First-principles data

Pt₃Rh in Pm-3m, no. 221; r²SCAN; enthalpy of formation: 0.0 eV/atom
CaCuNiGa2 in I-4m2; AM05; enthalpy of formation: -0.3 eV/atom
Al₃BaSi in I4mm, no. 107; SCAN; enthalpy of formation: -0.3 eV/atom
ordered Ba₂ZnAs₀.₅P₁.₅ in Cm, no. 8; HSE; enthalpy of formation: -1.1 eV/atom
ordered TiCd₀.₇₅Hg₀.₂₅ in I4/mmm, no. 139; HSE; enthalpy of formation: -0.1 eV/atom
BeTe₄Zn₃ in P-4m2, no. 115; MACE-MPA-0+D3(BJ) (machine-learned potential); enthalpy of formation: -0.3 eV/atom
AlSc₂Si in Pmma, no. 51; AM05 (remark: doubtful: it includes the strain energy of another functional's geometry); enthalpy of formation: -0.5 eV/atom
FeHfIrZn in F-43m, no. 216; MS-B86bl; enthalpy of formation: -0.4 eV/atom
AgAuMgZr in F-43m, no. 216; r²SCAN; enthalpy of formation: -0.4 eV/atom
BaGe₂Ir₂La in P4mm, no. 99; GGA-PBEsol; enthalpy of formation: -0.7 eV/atom
B₄InSb₅ in Imm2, no. 44; GGA-PBEsol; enthalpy of formation: 0.4 eV/atom
ordered BeGe₀.₅Si₀.₅P₂ in I-4, no. 82; GGA-PBEsol; enthalpy of formation: -0.3 eV/atom